First-principles data

r²SCAN on HSE06 geometries gives a W–vacancy defect pair (W_{Hf}–V_{Zr}) in ordered Hf0.5Zr0.5O2 in No. 7 (polar orthorhombic, layer-by-layer Hf/Zr ordering on (001), defect charge -3, total spin 1/2, defect point group ≈ C1) a N↑ − N↓ summed over all Hf atoms of 0.01 electrons, a N↑ − N↓ summed over all O atoms of 0.21 electrons, a N↑ − N↓ summed over all W atoms of 0.74 electrons and a N↑ − N↓ summed over all Zr atoms of 0.04 electrons.

r²SCAN on HSE06 geometries gives a Mg–Sn defect pair (Mg_{Hf}–Sn_{Hf}) in m-HfO2 (-1 charge state, S = 1/2, symmetry close to C1) (remark: this charge is never the stable one) a N↑ − N↓ summed over all Hf atoms of -0.02 electrons, a N↑ − N↓ summed over all Mg atoms of 0.00 electrons, a N↑ − N↓ summed over all O atoms of 1.03 electrons and a N↑ − N↓ summed over all Sn atoms of -0.01 electrons.